Simulation summary

DD-PBE0 on HSE06 geometries gives gallium at the phosphorus position in zinc-blende InP (charge +3, spin 1/2, about Cs symmetry, nucleus: In with 4 P at 2.53 to 2.63 Å, 3.66 Å from the atom with the most spin, mean of 2 alike) (remark: this charge is never the stable one; the isotropic part lacks core polarization) an isotropic ¹¹⁵In hyperfine coupling a of 23.2 MHz and an axial ¹¹⁵In hyperfine coupling b (A∥ = a + 2b) of 1.45 MHz.